Computed values

| crystal | space group | system | functional | remark | ionization potential [eV] |
|---|---|---|---|---|---|
| trigonal yttrium scandium nitride (Y2ScN3) | P-3m1, #164 | (11-20) surface, 10.0 Å thick | r2SCAN | - | 3.07 |
| Cd2SnO4 | Pbam | (110) surface, 9.7 Å film | r2SCAN+rVV10 | - | 5.14 |
| Ag2SiSeTe2 | Cmc21 | (010) surface, 11.1 Å film | vdW-DF3-opt1 | - | 5.20 |
| Cs2AgVS4 | Fddd | (010) surface, 10.5 Å film | r2SCAN | - | 4.61 |
| tetragonal Mn1 O6 Sr2 Te1 | I4/m, #87 | (100) surface, 5.6 Å thick | r2SCAN+rVV10 | not the ground state | 5.36 |
| orthorhombic ordered Rb0.5Li0.5Br | Immm, #71 | (100) surface, 10.7 Å thick | HISS | - | 7.11 |
| K2NiF4 | I4/mmm | (001) surface, 6.5 Å film | HSE06 | not the ground state | 5.92 |
| Hg3ZrSe2Br6 | P21/c | (001) surface, 13.5 Å film | r2SCAN | - | 6.17 |
| trigonal Cd1 Ge1 O6 Te1 | P312, #149 | (11-20) surface, 7.6 Å thick | HISS | - | 9.01 |
| monoclinic HfO2 (hafnium oxide) | C2/m, #12 | (001) surface, 8.1 Å thick | LDA | - | 8.50 |
| Sc2Se3 | R-3m | sheet, 2 layers | TASK | - | 6.87 |
| I6 Li2 Te1 | - | 2D sheet | PBEsol | - | 6.41 |